- IrCrF6 (space group No. 148): r²SCAN+U maximum local magnetic moment 2.43 Bohr magnetons, magnetization 0.37 T, energy advantage of parallel spin alignment over the best alternative arrangement 2 meV per magnetic atom
- Al3FeN4 (space group No. 186): DFT (PBEsol) maximum local magnetic moment 3.36 Bohr magnetons, magnetization 0.00 T, energy advantage of parallel spin alignment over the best alternative arrangement -73 meV per magnetic atom
- MnVO4 (space group C2/m): r²SCAN+U maximum local magnetic moment 3.29 Bohr magnetons, magnetization 0.00 T, energy advantage of parallel spin alignment over the best alternative arrangement -2.8 meV per magnetic atom
- Mn6HoGe6 (space group No. 191): DFT (r2SCAN) (remark: 4f moments left out) maximum local magnetic moment 2.45 Bohr magnetons, magnetization 0.00 T, Fermi-level spin polarization magnitude 0.00 %, energy advantage of parallel spin alignment over the best alternative arrangement -20 meV per magnetic atom
- Fe4CsTe4 (space group No. 65): DFT (r2SCAN) maximum local magnetic moment 3.16 Bohr magnetons, magnetization 0.00 T, Fermi-level spin polarization magnitude 0.00 %, energy advantage of parallel spin alignment over the best alternative arrangement -137 meV per magnetic atom
- TaCl3 (space group P-62m): r²SCAN+rVV10 maximum local magnetic moment 0.49 Bohr magnetons, magnetization 0.00 T, energy advantage of parallel spin alignment over the best alternative arrangement -9 meV per magnetic atom
- WMoO4H2 (space group No. 2): r²SCAN+U maximum local magnetic moment 1.75 Bohr magnetons, magnetization 0.00 T, energy advantage of parallel spin alignment over the best alternative arrangement -25 meV per magnetic atom
- VTiSiO6 (space group No. 102): r²SCAN+U maximum local magnetic moment 0.81 Bohr magnetons, magnetization 0.00 T, energy advantage of parallel spin alignment over the best alternative arrangement -2.2 meV per magnetic atom
- Ta16B15 (space group No. 44): DFT (r2SCAN) (remark: the magnetic order is undecided) maximum local magnetic moment 0.07 Bohr magnetons, magnetization 0.02 T, Fermi-level spin polarization magnitude 1 %
- Nb9Bi2O7 (space group No. 107): DFT (r2SCAN) (remark: the magnetic order is undecided) maximum local magnetic moment 0.19 Bohr magnetons, magnetization 0.02 T, Fermi-level spin polarization magnitude 3 %, energy advantage of parallel spin alignment over the best alternative arrangement 1.3 meV per magnetic atom
- Co4YLu (space group No. 216): DFT (r2SCAN) maximum local magnetic moment 1.47 Bohr magnetons, magnetization 0.53 T, Fermi-level spin polarization magnitude 70 %, energy advantage of parallel spin alignment over the best alternative arrangement 50 meV per magnetic atom
- In16Mn7CdO32 (space group No. 215): r²SCAN+U maximum local magnetic moment 4.15 Bohr magnetons, magnetization 0.08 T, energy advantage of parallel spin alignment over the best alternative arrangement -9 meV per magnetic atom
- CaLaCoN2 (space group Pnma): DFT (r2SCAN) maximum local magnetic moment 1.56 Bohr magnetons, magnetization 0.00 T, energy advantage of parallel spin alignment over the best alternative arrangement -10 meV per magnetic atom
- Fe2Al2Sb2O9 (space group Pbam): r²SCAN+U maximum local magnetic moment 3.73 Bohr magnetons, magnetization 0.00 T, energy advantage of parallel spin alignment over the best alternative arrangement -130 meV per magnetic atom
- Ba4SrFeOs2O12 (space group R-3m): r²SCAN+U maximum local magnetic moment 3.97 Bohr magnetons, magnetization 0.00 T, Fermi-level spin polarization magnitude 0.00 %, energy advantage of parallel spin alignment over the best alternative arrangement -90 meV per magnetic atom
- VSnMgO3F3 (space group No. 29): DFT (r2SCAN) (remark: the magnetic order is undecided) maximum local magnetic moment 1.48 Bohr magnetons, magnetization 0.23 T, energy advantage of parallel spin alignment over the best alternative arrangement 0.0 meV per magnetic atom
- YbFe3NiSb12 (space group R-3): DFT (r2SCAN) (remark: the magnetic order is undecided) maximum local magnetic moment 2.46 Bohr magnetons, magnetization 0.04 T, Fermi-level spin polarization magnitude 10 %, energy advantage of parallel spin alignment over the best alternative arrangement -3 meV per magnetic atom
- OsCrBa2O6 (space group No. 225): DFT (r2SCAN) maximum local magnetic moment 2.28 Bohr magnetons, magnetization 0.00 T, energy advantage of parallel spin alignment over the best alternative arrangement -282 meV per magnetic atom
- Nb2Ac2O7 (space group No. 227): DFT (r2SCAN) maximum local magnetic moment 0.63 Bohr magnetons, magnetization 0.14 T, Fermi-level spin polarization magnitude 100 %, energy advantage of parallel spin alignment over the best alternative arrangement 27 meV per magnetic atom
- Ni2Co3Fe3 (space group No. 47): DFT (r2SCAN) maximum local magnetic moment 3.08 Bohr magnetons, magnetization 2.03 T, Fermi-level spin polarization magnitude 62 %, energy advantage of parallel spin alignment over the best alternative arrangement 94 meV per magnetic atom
- GdSbSiO6 (space group P312): DFT (r2SCAN) (remark: the magnetic order is undecided) maximum local magnetic moment 6.88 Bohr magnetons, magnetization 0.77 T, energy advantage of parallel spin alignment over the best alternative arrangement 0.0 meV per magnetic atom
- V2NbSi (space group No. 40): DFT (r2SCAN) maximum local magnetic moment 0.37 Bohr magnetons, magnetization 0.19 T, Fermi-level spin polarization magnitude 44 %, energy advantage of parallel spin alignment over the best alternative arrangement 4.3 meV per magnetic atom
- ZnMnSe2 (space group P-4m2): hybrid DFT (HSE06) maximum local magnetic moment 4.38 Bohr magnetons, magnetization 0.00 T, energy advantage of parallel spin alignment over the best alternative arrangement -54 meV per magnetic atom
- MnZn4O5 (space group No. 119): r²SCAN+U maximum local magnetic moment 3.99 Bohr magnetons, magnetization 0.00 T, energy advantage of parallel spin alignment over the best alternative arrangement -169 meV per magnetic atom